r2SCAN meta-GGA run on NiCoLa in P-6m2 finished: La 5d PDOS per atom integrated over occupied states = 2.4, DOS-weighted average of E − EF over occupied La 5d states = -2.31 eV, La 4f PDOS per atom integrated over occupied states = 0.2, DOS-weighted average of E − EF over occupied La 4f states = -1.63 eV, Co 3d PDOS per atom integrated over occupied states = 7.8, DOS-weighted average of E − EF over occupied Co 3d states = -2.07 eV
r²SCAN shifted to the HSE06 gap run on PuOF in P4/nmm finished: direct optical absorption onset E_onset at 1 μm⁻¹ = 3.11 eV, calculated excess of the optical onset over the energy gap = 0.08 eV, direct optical absorption onset E_onset at 10 μm⁻¹ = 3.59 eV, α_dir(589 nm) = 0.00 per μm, limiting efficiency of a 0.5-micrometre-thick solar cell based on the direct absorption spectrum = 3.0 %
r2SCAN meta-GGA run on Nb5Ge3 in P63/mcm finished: imaginary part of the interband dielectric function at 0.5 eV = 78, imaginary part of the interband dielectric function at 0.75 eV = 60, imaginary part of the interband dielectric function at 1 eV = 40, imaginary part of the interband dielectric function at 1.25 eV = 32, imaginary part of the interband dielectric function at 1.5 eV = 30, imaginary part of the interband dielectric function at 2 eV = 26
r²SCAN+rVV10 run on AuSb3S in P21/m finished: bare Drude plasma energy = 2.36 eV, smallest eigenvalue of the unscreened plasma frequency tensor = 1.34 eV, first (lowest) plasmon energy = 16.62 eV, negative of the ratio of the real to the imaginary part of the permittivity at 633 nm = 0.29, total solar absorptance of an opaque surface = 32 %, fraction of daylight transmitted by a 10-nm-thick film = 14 %
r2SCAN meta-GGA run on Sn2AgCa2 in C2/m finished: D(EF) with spin-orbit interaction = 0.33 per eV per atom
r²SCAN+rVV10 run on HgAg2Cs3Cl9 in P-3m1 finished: ρ × λ (worst axis) = 52.0 ×10⁻¹⁶ Ω m²
r2SCAN meta-GGA run on α-ThSi2-type LaSi2 in I41/amd finished: ratio of absorption cross-section to particle volume for a small sphere suspended in water at wavelengths of 400 to 700 nm = 17 μm²/μm³, ratio of absorption cross-section to particle volume for a small sphere suspended in water at wavelengths of 700 to 1350 nm = 5.9 μm²/μm³
r²SCAN+rVV10 run on Cs2SiSe4 in C2/m finished: G-modulus = 8.3 GPa, modulus of elasticity in tension = 21.3 GPa, Poisson coefficient = 0.29, mass density = 4.14 g/cm^3, hydrostatic bulk modulus = 16.5 GPa, Ranganathan–Ostoja-Starzewski anisotropy index = 1.0
r²SCAN+rVV10 run on PdLaSb in F-43m finished: volume per atom = 26.2 Å^3/atom
r2SCAN meta-GGA run on MoNb3Ta in P-1 finished: ratio of absorption cross-section to particle volume for a small sphere suspended in water at wavelengths of 400 to 700 nm = 12 μm²/μm³, ratio of absorption cross-section to particle volume for a small sphere suspended in water at wavelengths of 700 to 1350 nm = 4.5 μm²/μm³
r2SCAN meta-GGA run on Hf2ZrZn6 in P6/mmm finished: ratio of absorption cross-section to particle volume for a small sphere suspended in water at wavelengths of 400 to 700 nm = 17 μm²/μm³, ratio of absorption cross-section to particle volume for a small sphere suspended in water at wavelengths of 700 to 1350 nm = 6.8 μm²/μm³
r2SCAN meta-GGA run on Ga4MnTi in P4/mmm finished: 11 component of the elastic stiffness tensor in Voigt notation = 204 GPa, 12 component of the elastic stiffness tensor in Voigt notation = -9.9 GPa, 13 component of the elastic stiffness tensor in Voigt notation = 58.7 GPa, 33 component of the elastic stiffness tensor in Voigt notation = 202 GPa, 44 component of the elastic stiffness tensor in Voigt notation = 80.9 GPa, 66 component of the elastic stiffness tensor in Voigt notation = 17.8 GPa
r2SCAN meta-GGA run on CoPd2Se2 in Ibam finished: mean Bader basin volume V_Bader of Co = 10.5 Å3, mean Bader basin volume V_Bader of Pd = 16.3 Å3, mean Bader basin volume V_Bader of Se = 18.5 Å3
r²SCAN+SOC run on La7Br12Cl in R-3 finished: spin splitting of the valence band = 0.00 meV, valence-band spin-splitting coefficient α = 0.00 eV Å, conduction-band spin splitting = 0.00 meV, spin-splitting coefficient αCB = 0.00 eV Å
r2SCAN meta-GGA run on YMg3Pt2 in Pmc21 finished: ρ × λ (worst axis) = 26.7 ×10⁻¹⁶ Ω m²
r2SCAN meta-GGA run on Pd7MnSb2Te2 in I4/mmm finished: ΔHf = -0.37 eV/atom
r2SCAN meta-GGA run on Co2NiZn in P4mm finished: imaginary part of the interband dielectric function at 0.5 eV = 94, imaginary part of the interband dielectric function at 0.75 eV = 86, imaginary part of the interband dielectric function at 1 eV = 68, imaginary part of the interband dielectric function at 1.25 eV = 53, imaginary part of the interband dielectric function at 1.5 eV = 34, imaginary part of the interband dielectric function at 2 eV = 20
r2SCAN meta-GGA run on GaRu5Ti4 in P4/mmm finished: imaginary part of the interband dielectric function at 3 eV = 30, imaginary part of the interband dielectric function at 5 eV = 14
r2SCAN meta-GGA run on Cr6V5Ta in Cmmm finished: electronic DOS at the Fermi energy = 0.91 per eV per atom
r²SCAN+rVV10 run on ZrOTe in P4/nmm finished: ΔHf = -2.41 eV/atom
r²SCAN+rVV10 run on NpBi3K3Se8 in R-3m finished: CBM effective mass = 9.30 mₑ
r2SCAN meta-GGA run on Heusler InZrAu2 finished: D(EF) with spin-orbit interaction = 0.31 per eV per atom
r²SCAN+U shifted to the HSE06 gap run on UIn2Br4Cl2 in C2/m finished: index of refraction at 589 nm for light polarized 6° from the c-axis = 2.01, n (E ∥ b, λ = 589 nm) = 2.01, refractive index at 589 nm nearly parallel to a* = 2.07
r2SCAN meta-GGA run on CoMnScB2 in I-4m2 finished: imaginary part of the interband dielectric function at 3 eV = 15, imaginary part of the interband dielectric function at 5 eV = 7.6
r²SCAN shifted to the HSE06 gap run on CdNa2SiS4 in I-4 finished: direct optical absorption onset E_onset at 1 μm⁻¹ = 4.16 eV, calculated excess of the optical onset over the energy gap = 0.35 eV, direct optical absorption onset E_onset at 10 μm⁻¹ = 4.82 eV, α_dir(589 nm) = 0.00 per μm, limiting efficiency of a 0.5-micrometre-thick solar cell based on the direct absorption spectrum = 0.0 %
r²SCAN+rVV10 run on BaGa2As in Cm finished: ratio of absorption cross-section to particle volume for a small sphere suspended in water at wavelengths of 400 to 700 nm = 10 μm²/μm³, ratio of absorption cross-section to particle volume for a small sphere suspended in water at wavelengths of 700 to 1350 nm = 3.1 μm²/μm³
r²SCAN+rVV10 shifted to the HSE06 gap run on CuLa3GeSe7 in P63 finished: long-wavelength limit of the optical refractive index n∞ = 2.75, high-frequency dielectric constant = 7.56, optical constant n at 589 nm = 3.02, optical birefringence (λ → ∞) = 0.067, birefringence at 589 nm = 0.100, direct optical absorption onset E_onset at 1 μm⁻¹ = 2.51 eV
HSE06 hybrid DFT run on Fe2NbS3 in P21/m finished: calculated energy band gap = 0.20 eV
r2SCAN meta-GGA run on Ir2NiY2 in C2/c finished: bare Drude plasma energy = 2.70 eV, smallest eigenvalue of the unscreened plasma frequency tensor = 2.50 eV, first (lowest) plasmon energy = 13.09 eV, negative of the ratio of the real to the imaginary part of the permittivity at 633 nm = 0.07, total solar absorptance of an opaque surface = 42 %, fraction of daylight transmitted by a 10-nm-thick film = 24 %
r2SCAN meta-GGA run on CoMo5Ta6 in Immm finished: fractional change in magnetic moment per fractional change in volume = 2.78, hydrostatic bulk modulus = 232 GPa
HSE06 hybrid DFT run on Co2B2O5 in P-1 finished: calculated min. direct gap = 4.58 eV
r2SCAN meta-GGA run on Fe2IrPd in P4/mmm finished: magnetic moment = 0.00 μB/atom